Formula	Space group	Case	Functional	Remark	Surface formation energy [J/m^2]
orthorhombic ordered TiSi0.5Ge0.5	Pmn2_1, no. 31	(100) face, 7.3-Å-thick slab	LDA	doubtful: it includes the strain energy of another functional's geometry	2.0